DFT results

formula & space group & system & method & remark & result \\
\hline
IrOS & No. 156 & - & vdW-DF & without LO-TO splitting & ω$_{max}$(Γ) 397 cm^-1 \\
In$_{4}$PAs$_{2}$Sb & No. 160 & +1% biaxial strain in the (0001) plane & r2SCAN+D4 & - & atomic volume 29.5 Å^3/atom \\
InI & - & 2D sheet, +0.8% biaxial strain in its plane & HSEsol & - & theoretical VBM–CBM gap 2.55 eV \\
Sc$_{2}$Sn$_{2}$SeTe$_{4}$ & No. 8 & - & PBEsol & - & atomic volume 29.5 Å^3/atom \\